Calculated properties

- calcium neptunium tantalum nitride (Ca2NpTaN5) [Cmc21]: r2SCAN calculated least direct gap 1.56 eV, calculated band gap with spin-orbit coupling 1.19 eV